Calculated properties

crystal; system; functional; remark; result
Ti(NMe2)4 adsorbed on fluorinated bixbyite In2O3(111), with 3.4 bridging F per nm²; coverage 0.56 per nm², intact; r2SCAN+rVV10; a bond of the surface opens; "deformation energy of the surface 1.30 eV; E_def(adsorbate) 2.10 eV; interaction energy of adsorbate and substrate frozen in their adsorbed geometries -6.10 eV; E_ads,nl (nonlocal dispersion part of the adsorption energy) -0.98 eV"
CoCp(CO)2 adsorbed on α-cristobalite SiO2(101) with 4.9 F per nm²; coverage 0.61 per nm², intact; r2SCAN+rVV10; -; "deformation energy of the surface 0.01 eV; E_def(adsorbate) 0.01 eV; interaction energy of adsorbate and substrate frozen in their adsorbed geometries -0.63 eV; E_ads,nl (nonlocal dispersion part of the adsorption energy) -0.34 eV"
pyridine adsorbed on bare WC(0001), ending in W; coverage 1.14 per nm², intact; r2SCAN+rVV10; -; "deformation energy of the surface 0.43 eV; E_def(adsorbate) 1.19 eV; interaction energy of adsorbate and substrate frozen in their adsorbed geometries -4.64 eV; E_ads,nl (nonlocal dispersion part of the adsorption energy) -0.69 eV"
SiH3(NMe2) adsorbed on bare monoclinic ZrO2(001); coverage 0.93 per nm², intact; r2SCAN+rVV10; "the surface is metastable, as it has a lower form; at best metastable, as a reacted form is lower in r2SCAN+rVV10"; "deformation energy of the surface 2.60 eV; E_def(adsorbate) 3.88 eV; interaction energy of adsorbate and substrate frozen in their adsorbed geometries -8.62 eV; E_ads,nl (nonlocal dispersion part of the adsorption energy) -0.54 eV"
CO/diamond(111) with 1 ML of H atop the surface C atoms; coverage 1.14 per nm², intact; r2SCAN+rVV10; -; "deformation energy of the surface 0.00 eV; E_def(adsorbate) 0.00 eV; interaction energy of adsorbate and substrate frozen in their adsorbed geometries -0.10 eV; E_ads,nl (nonlocal dispersion part of the adsorption energy) -0.08 eV; ΔZPE of adsorption 0.01 eV; ω_max of the adsorbate (harmonic) 2186 cm⁻¹"
O3 on hydroxyl-covered α-Al2O3 (0001) with μ1-OH and bridging OH densities of 5.1 and 5.1 nm⁻², respectively; coverage 0.73 per nm², intact; r2SCAN+rVV10; a bond of the surface opens; "deformation energy of the surface 1.07 eV; E_def(adsorbate) 0.20 eV; interaction energy of adsorbate and substrate frozen in their adsorbed geometries -1.76 eV; E_ads,nl (nonlocal dispersion part of the adsorption energy) -0.25 eV; ΔZPE of adsorption 0.07 eV; ω_max of the adsorbate (harmonic) 1313 cm⁻¹"
RuCp2 adsorbed on Ge(111), with one H on each top Ge atom; coverage 0.80 per nm², intact; r2SCAN+rVV10; -; "deformation energy of the surface 0.00 eV; E_def(adsorbate) 0.00 eV; interaction energy of adsorbate and substrate frozen in their adsorbed geometries -0.42 eV; E_ads,nl (nonlocal dispersion part of the adsorption energy) -0.35 eV"
AsH3 on the GaN(0001) surface with 3/4 ML OH and 1/4 ML H2O on the top Ga atoms; coverage 0.95 per nm², intact; r2SCAN+rVV10; "the slab has an unscreened polarization field; the surface is metastable, as it has a lower form"; "deformation energy of the surface 0.01 eV; E_def(adsorbate) 0.00 eV; interaction energy of adsorbate and substrate frozen in their adsorbed geometries -0.23 eV; E_ads,nl (nonlocal dispersion part of the adsorption energy) -0.13 eV; ΔZPE of adsorption 0.03 eV; ω_max of the adsorbate (harmonic) 2204 cm⁻¹"
Ta(NtBu)(NEt2)3 adsorbed on bare hexagonal La2O3(0001); coverage 0.62 per nm², intact; r2SCAN+rVV10; -; "deformation energy of the surface 0.86 eV; E_def(adsorbate) 2.54 eV; interaction energy of adsorbate and substrate frozen in their adsorbed geometries -5.26 eV; E_ads,nl (nonlocal dispersion part of the adsorption energy) -1.42 eV"
aminated m-HfO2(001) (3.8 bridging NH2, 3.8 bridging OH per nm²) with adsorbed C2H6; coverage 0.95 per nm², intact; r2SCAN+rVV10; the surface is metastable, as it has a lower form; "deformation energy of the surface 0.00 eV; E_def(adsorbate) 0.00 eV; interaction energy of adsorbate and substrate frozen in their adsorbed geometries -0.33 eV; E_ads,nl (nonlocal dispersion part of the adsorption energy) -0.20 eV"
PH3 adsorbed on bare Ni(100); coverage 1.04 per nm², intact; r2SCAN+rVV10; at best metastable, as a reacted form is lower in r2SCAN+rVV10; "deformation energy of the surface 0.04 eV; E_def(adsorbate) 0.04 eV; interaction energy of adsorbate and substrate frozen in their adsorbed geometries -1.78 eV; E_ads,nl (nonlocal dispersion part of the adsorption energy) -0.22 eV; ΔZPE of adsorption 0.08 eV; ω_max of the adsorbate (harmonic) 2390 cm⁻¹"
dimethylamine adsorbed on an adsorbate-free Re(0001) surface; coverage 0.95 per nm², intact; r2SCAN+rVV10; -; "deformation energy of the surface 0.10 eV; E_def(adsorbate) 0.03 eV; interaction energy of adsorbate and substrate frozen in their adsorbed geometries -1.65 eV; E_ads,nl (nonlocal dispersion part of the adsorption energy) -0.40 eV"
Ti(NMe2)4 adsorbed on W(110), with half a layer of O in threefold hollows (2×1); coverage 0.88 per nm², intact; r2SCAN+rVV10; at best metastable, as a reacted form is lower in r2SCAN+rVV10; "deformation energy of the surface 0.64 eV; E_def(adsorbate) 2.54 eV; interaction energy of adsorbate and substrate frozen in their adsorbed geometries -5.14 eV; E_ads,nl (nonlocal dispersion part of the adsorption energy) -1.35 eV"
CO on the pristine SrO-terminated (001) surface of tetragonal SrTiO3; coverage 0.83 per nm², intact; r2SCAN+rVV10; "the real surface's reconstruction is left out; a bond of the surface opens"; "deformation energy of the surface 2.98 eV; E_def(adsorbate) 1.09 eV; interaction energy of adsorbate and substrate frozen in their adsorbed geometries -5.25 eV; E_ads,nl (nonlocal dispersion part of the adsorption energy) -0.13 eV; ΔZPE of adsorption 0.09 eV; ω_max of the adsorbate (harmonic) 1373 cm⁻¹"
H2O2 adsorbed on the hydroxylated (0001) surface of wurtzite ZnO with 5.6 bridging OH per nm²; coverage 0.92 per nm², intact; r2SCAN+rVV10; "the slab has an unscreened polarization field; at best metastable, as a reacted form is lower in r2SCAN+rVV10; a bond of the surface opens"; "deformation energy of the surface 1.26 eV; E_def(adsorbate) 0.78 eV; interaction energy of adsorbate and substrate frozen in their adsorbed geometries -3.65 eV; E_ads,nl (nonlocal dispersion part of the adsorption energy) -0.16 eV; ΔZPE of adsorption -0.02 eV; ω_max of the adsorbate (harmonic) 1757 cm⁻¹"
clean In0.5Ga0.5As(110) with adsorbed CO2; coverage 0.69 per nm², intact; r2SCAN+rVV10; the alloy is an ordered stand-in; "deformation energy of the surface 0.01 eV; E_def(adsorbate) 0.00 eV; interaction energy of adsorbate and substrate frozen in their adsorbed geometries -0.36 eV; E_ads,nl (nonlocal dispersion part of the adsorption energy) -0.15 eV; ΔZPE of adsorption 0.01 eV; ω_max of the adsorbate (harmonic) 2383 cm⁻¹"